PBEsol gives interstitial O in zinc-blende aluminum antimonide (uncharged) (remark: from a small supercell, whose images affect the defect strongly; rough, as an atom is too loosely held to be harmonic) a bond-stretching force constant k between O and its nearest Al neighbor of 21.1 eV/Å², a bond-stretching force constant k between O and its nearest Sb neighbor of 17.9 eV/Å², a k$_{stretch}$(O–Sb) for the 2nd closest Sb atom to O of 0.9 eV/Å² and an O–Al stretching force constant for the 2nd to 3rd nearest Al atoms of 0.2 eV/Å².